Computed values

1. amorphous InGaZnO4 of low density (4.75 g/cm³), In atom (neighbours O at 2.03, 2.10, 2.11 and 2.17 Å; nearest metal Zn at 2.95 Å; 2.18 Å from the defect) at an O vacancy (charge +1; the missing O was bonded to 3 In; nearest metals In at 2.2 Å, In at 2.3 Å, In at 3.0 Å, Zn at 3.2 Å and In at 3.7 Å): r2SCAN (remark: a learned potential made the glass; this form is never the stable one in HSE06) s-orbital spin population in the atom's PAW sphere 0.050 electrons, p contribution to the atom's net spin in its projector augmented-wave (PAW) sphere 0.029 electrons, d-projected spin population within the atomic PAW sphere 0.006 electrons